DFT results

At the RPBE//rev-vdW-DF2 level, SiBrCl3 adsorbed on Si-terminated Mo5Si3(110) (remark: the same calculation in rev-vdW-DF2 missed its lab check) shows an adsorption energy (negative if bound) of 0.25 eV and a formation energy (against HCl(g), SiH4(g), HBr(g) and H2(g)) of -2.46 eV.
According to r²SCAN+rVV10, MoF6 on the bare Ta-terminated θ-TaN(0001) surface (coverage 1.12 per nm², intact) (remark: this method missed its lab check; partly dissociated, with a bond stretched by over 18%; the surface is metastable, as it has a lower form; at best metastable, as a reacted form is lower in r2SCAN+rVV10) has an adsorption energy (negative if bound) of -4.23 eV.
At the r²SCAN+rVV10 level, tricarbonyl(1,3-cyclohexadiene)ruthenium adsorbed on hydroxylated monoclinic ZrO2(-111), with 4.5 bridging OH per nm² (coverage 0.75 per nm², intact) (remark: not checked against measurements) shows an adsorption energy (negative if bound) of -0.87 eV.
At the ωB97M-V//r²SCAN+rVV10 level, adsorbed HfCl4 on clean AlN(10-10) (coverage 1.08 per nm², intact) (remark: not checked against measurements) shows an adsorption energy (negative if bound) of -5.31 eV.
At the HSE06-D3//r²SCAN+rVV10 level, NH3 adsorbed on β-Si3N4(0001) with 6.0 Si-H and 6.0 NH per nm² (coverage 0.67 per nm², intact) (remark: not checked against measurements) shows an adsorption energy (negative if bound) of -0.36 eV.
At the RPBE//rev-vdW-DF2 level, WOI2 adsorbed on W(110) (remark: the same calculation in rev-vdW-DF2 missed its lab check; some starts fell apart, so it may be short-lived) shows an adsorption energy (negative if bound) of -4.33 eV and a formation energy (against W(s), HI(g), H2O(g) and H2(g)) of -3.32 eV.
According to HSE06-D3//r²SCAN+rVV10, EtI adsorbed on amorphous HfO2 with 6.7 OH per nm² (coverage 0.84 per nm², intact) (remark: not checked against measurements; one small patch, and a learned potential made the glass) has an adsorption energy (negative if bound) of -1.03 eV.
According to optB88-vdW//rev-vdW-DF2, the PF3 adsorbate on the NiAl(110) slab with mixed Al–Ni termination and a pre-existing adlayer of 4.9 Al(CH3) units per nm² (1.64 nm² cell) (remark: the same calculation in rev-vdW-DF2 missed its lab check on clean surfaces) has an adsorption energy (negative if bound) of -1.12 eV.
At the optB88-vdW//rev-vdW-DF2 level, the cyclo-CH2CH2CH2CH2CH2CH2CHCH adsorption structure on Rh(111) (remark: the same calculation in rev-vdW-DF2 missed its lab check) shows an adsorption energy (negative if bound) of -1.72 eV and a formation energy (against CH4(g) and H2(g)) of 5.11 eV.
At the rev-vdW-DF2//r²SCAN+rVV10 level, atomic H adsorbed on dried amorphous SiO2, with strained, exposed Si and 1.4 free OH per nm² (coverage 0.69 per nm²) (remark: the same calculation in r2SCAN+rVV10 missed its lab check; one small patch, and a learned potential made the glass; the surface is metastable, as it has a lower form; a bond of the surface opens) shows an adsorption energy (negative if bound) of -1.57 eV and an adsorption energy (against half a free H2 molecule) of 0.86 eV.
According to rev-vdW-DF2//r²SCAN+rVV10, dicobalt hexacarbonyl tert-butylacetylene adsorbed on bare bixbyite Y2O3(111) (coverage 0.52 per nm², intact) (remark: not checked against measurements) has an adsorption energy (negative if bound) of -2.37 eV.
At the RPBE-D3//r²SCAN+rVV10 level, Zr(NMe2)4 adsorbed on Ge(100)-(2×1), with one Cl on each dimer atom (coverage 0.78 per nm², intact) (remark: not checked against measurements; the gap nearly closes, so it's sensitive to the cell and method; at best metastable, as a reacted form is lower in r2SCAN+rVV10) shows an adsorption energy (negative if bound) of -0.63 eV.
At the ωB97M-V//r²SCAN+rVV10 level, GaCl3 adsorbed on hydroxylated β-Ga2O3(010), with 5.8 terminal OH and 5.8 bridging OH per nm² (coverage 0.73 per nm², intact) (remark: not checked against measurements; counts from the monomer, though the vapour can be largely dimers) shows an adsorption energy (negative if bound) of -1.93 eV.
At the r²SCAN+rVV10//rev-vdW-DF2 level, F adatom on Ru(0001) precovered with 7.9 O atoms per nm² (1.02 nm² cell) (remark: the same calculation in rev-vdW-DF2 missed its lab check on clean surfaces) shows an adsorption energy (negative if bound) of -3.64 eV and a change in adsorption energy from the clean surface (positive if weaker) of 0.58 eV.
According to vdW-DF2, benzene adsorbed on bare CoSi2(111), ending in a Si-Co-Si trilayer (coverage 0.91 per nm², intact) (remark: not checked against measurements) has an adsorption energy (negative if bound) of 2.35 eV.
According to r²SCAN+rVV10, HfCl4 adsorbed on TiN(111) terminated by a NH monolayer that continues the N sublattice (coverage 1.08 per nm², intact) (remark: not checked against measurements; an idealized termination) has an adsorption energy (negative if bound) of -1.57 eV.
According to rev-vdW-DF2, hexafluorobutadiene adsorbed on Mo(110), with half a layer of O in threefold hollows (2×1) (coverage 0.89 per nm², intact) (remark: not checked against measurements; a bond of the surface opens) has an adsorption energy (negative if bound) of -0.84 eV.
At the rev-vdW-DF2 level, the cyclo-C(CH3)CH2CH2CH2CH adsorption structure on Pt(111) (remark: this method missed its lab check) shows an adsorption energy (negative if bound) of -1.58 eV and a formation energy (against CH4(g) and H2(g)) of 3.66 eV.
According to CCSD(T)-corrected RPA+rSE//r²SCAN+rVV10, RuCp2 adsorbed on bare Si(100), with buckled dimers (p(2×2)) (coverage 0.85 per nm², intact) (remark: not checked against measurements; partly dissociated, with a bond stretched by over 18%) has an adsorption energy (negative if bound) of -2.28 eV.
At the ωB97M-V//r²SCAN+rVV10 level, atomic Cl adsorbed on fluorinated α-Al2O3(0001), with 15.3 bridging F per nm² (coverage 0.73 per nm²) (remark: not checked against measurements) shows an adsorption energy (negative if bound) of -0.08 eV and an adsorption energy (against half a free Cl2 molecule) of 1.17 eV.
At the rev-vdW-DF2//r²SCAN+rVV10 level, BCl3 on GaN(0001) with 75% of top Ga sites capped by OH and 25% by H2O (coverage 0.95 per nm², intact) (remark: not checked against measurements; the slab has an unscreened polarization field; the surface is metastable, as it has a lower form; at best metastable, as a reacted form is lower in r2SCAN+rVV10; a bond of the surface opens) shows an adsorption energy (negative if bound) of -1.54 eV.
According to r²SCAN+rVV10, N2O/r-TiO2(110) (clean) (coverage 0.87 per nm², intact) (remark: depends on the slab's thickness) has an adsorption energy (negative if bound) of -0.52 eV.
At the RPA+rSE@PBEsol//r²SCAN+rVV10 level, SiH4 adsorbate on an unpassivated Si0.5Ge0.5(100) substrate, p(2×2) buckled-dimer reconstruction (coverage 0.82 per nm², intact) (remark: not checked against measurements; one random arrangement of the alloy) shows an adsorption energy (negative if bound) of -0.39 eV.
According to vdW-DF2, SiH3(NiPr2)(ads) on clean Cu(111) (coverage 1.14 per nm², intact) (remark: the same calculation in r2SCAN+rVV10 missed its lab check; at best metastable, as a reacted form is lower in r2SCAN+rVV10) has an adsorption energy (negative if bound) of -0.50 eV.
According to r²SCAN+rVV10, atomic O adsorbed on InP(100)-(2×2), ending in P dimers with one H each (coverage 0.72 per nm²) (remark: not checked against measurements; a bond of the surface opens) has an adsorption energy (negative if bound) of -5.42 eV and an adsorption energy (against half a free O2 molecule) of -2.59 eV.
According to vdW-DF2, CH3F on clean NiSi(010) (Pnma setting, b the shortest axis) (coverage 0.89 per nm², intact) (remark: not checked against measurements; the thin slab distorts; the surface is metastable, as it has a lower form) has an adsorption energy (negative if bound) of -0.21 eV.
At the rev-vdW-DF2 level, acetylacetone (enol) adsorbed on bare Ti(0001) (coverage 0.84 per nm², intact) (remark: the same calculation in r2SCAN+rVV10 missed its lab check; the program warned about an electronic state; at best metastable, as a reacted form is lower in r2SCAN+rVV10) shows an adsorption energy (negative if bound) of -4.38 eV.
According to r²SCAN+rVV10, CO on C(100)-(2×1):H with one H per dimer carbon (coverage 0.99 per nm², intact) (remark: not checked against measurements) has an adsorption energy (negative if bound) of -0.11 eV.
According to r²SCAN+rVV10//rev-vdW-DF2, CH3C(CH3)O* on Ir(111) (remark: the same calculation in rev-vdW-DF2 missed its lab check) has an adsorption energy (negative if bound) of -1.09 eV and a formation energy (against CH4(g), H2O(g) and H2(g)) of 2.14 eV.
According to RPBE//rev-vdW-DF2, Sc(acac)3 adsorbed on Al/Sc-terminated Al3Sc(111) precovered with 1.5 acac per nm² (2.03 nm² cell, acac: acetylacetonate) (remark: the same calculation in rev-vdW-DF2 missed its lab check on clean surfaces) has an adsorption energy (negative if bound) of 1.68 eV and a change in adsorption energy from the clean surface (positive if weaker) of 0.96 eV.
At the rev-vdW-DF2 level, SiH3I adsorbed on Co/Si-terminated CoSi(100) (remark: this method missed its lab check; some starts fell apart, so it may be short-lived) shows an adsorption energy (negative if bound) of -2.04 eV and a formation energy (against SiH4(g), HI(g) and H2(g)) of -2.69 eV.
According to RPBE//rev-vdW-DF2, SiCl2* on Si-terminated IrSi(011) (setting with b < a < c) (remark: the same calculation in rev-vdW-DF2 missed its lab check; some starts fell apart, so it may be short-lived) has an adsorption energy (negative if bound) of -2.25 eV and a formation energy (against HCl(g), SiH4(g) and H2(g)) of -2.33 eV.